Calculated properties

When V2B in I4/mcm is calculated with PET-OMat-S (machine-learned potential), the GH is 143.4 GPa, the polycrystalline Young's modulus (Hill) is 354.5 GPa, the c11 is 417.0 GPa, the c12 is 92.37 GPa, the c13 is 170.9 GPa and the c33 is 314.5 GPa.

When Ti2Co3Al in P4/mmm is calculated with r²SCAN, the net magnetization is 0.36 μ_B/atom.